{"formula": "ScNiPd3In", "sg": "R3m", "xc": "r²SCAN", "average DOS within approximately ±0.2 eV of the Fermi level [states/eV per atom]": 0.585}